When the (001) surface of IrBi2 (C2/m) (11.4 Å film) is calculated with PBEsol, the density of states within about 0.2 eV of the Fermi level is 0.533 states/eV per atom.
We ran PBEsol on the SrMg2Rh(11-20) surface (R3m) (d_slab = 11.5 Å) and found that its density of states within about 0.2 eV of the Fermi level is 0.553 states/eV per atom.
When a (100) film of Nb2Au (about 8 Å thick, with Zr for the outermost Nb) is calculated with PBEsol (remark: doubtful: the average over energy may be far from the value at the Fermi level itself, and can even change the other way), the density of states within about 0.2 eV of the Fermi level is 1.008 states/eV per atom.
We ran r2SCAN+SOC on ordered Hf0.6Ti0.4N (I4/mmm) and found that its density of states within about 0.2 eV of the Fermi level is 0.391 states/eV per atom.
When the BaLaAu2Sn2(11-20) surface (P-3m1) (d_slab = 7.2 Å) is calculated with HSE06, the density of states within about 0.2 eV of the Fermi level is 0.472 states/eV per atom.
We ran LDA on MnAuCuAl (F-43m) and found that its density of states within about 0.2 eV of the Fermi level is 0.320 states/eV per atom, its mean Fermi velocity is 7.707 10⁵ m/s, its spin polarisation near the Fermi level is -1.02 % and its largest spin moment on one atom is 3.431 μB.
We ran r2SCAN on the Sr2MgAg(110) surface (P4/mmm) (d_slab = 11.1 Å) (remark: doubtful) and found that its density of states within about 0.2 eV of the Fermi level is 0.780 states/eV per atom.
When CaMgLa2 (P4/mmm) is calculated with HSE06, the density of states within about 0.2 eV of the Fermi level is 0.659 states/eV per atom and the mean Fermi velocity is 3.064 10⁵ m/s.
When the Rh3NiGa2(110) surface (P4/mmm) (d_slab = 6.3 Å) is calculated with HSE06, the density of states within about 0.2 eV of the Fermi level is 0.220 states/eV per atom, the spin polarisation near the Fermi level is 0.47 % and the largest spin moment on one atom is 1.407 μB.
When WCo2Ni (I-4m2) is calculated with vdW-DF-cx, the density of states within about 0.2 eV of the Fermi level is 1.179 states/eV per atom, the mean Fermi velocity is 1.803 10⁵ m/s, the spin polarisation near the Fermi level is -43.00 % and the largest spin moment on one atom is 0.579 μB.
We ran r2SCAN+SOC on the Ta12Cr(10-11) surface (R-3m) (d_slab = 4.6 Å) and found that its density of states within about 0.2 eV of the Fermi level is 1.295 states/eV per atom.
When TiPt5 (Cmmm) is calculated with HSE06, the density of states within about 0.2 eV of the Fermi level is 0.581 states/eV per atom.
When the LaFeSi2(11-20) surface (R-3m) (d_slab = 5.9 Å) is calculated with v2-sregTM (remark: doubtful), the density of states within about 0.2 eV of the Fermi level is 1.017 states/eV per atom.
We ran LDA (VWN) on ZrCrB (P4/nmm) and found that its density of states within about 0.2 eV of the Fermi level is 0.632 states/eV per atom.
When MoCr4 (I4/m) is calculated with HSE06, the density of states within about 0.2 eV of the Fermi level is 0.445 states/eV per atom.
When the BaRh2In5(010) surface (Immm) (d_slab = 7.8 Å) is calculated with HSE06, the density of states within about 0.2 eV of the Fermi level is 0.465 states/eV per atom.